Calculated properties

With r²SCAN+rVV10, we obtain for monoclinic (P21/c) ZrO2 with Sr on 3.12% of the cation sites and compensating vacancies on 1.56% of the O sites (clamped to the polar phase's (001) plane at +2% biaxial strain, in its own lowest orientation, one quasi-random Zr31SrO63 cell) an effective CN of Sr of 5.8, an average first-shell bond length of Sr of 2.394 Å, an effective CN of Zr of 6.6, an average first-shell bond length of Zr of 2.137 Å, an effective CN of O of 3.4 and an average first-shell bond length of O of 2.141 Å.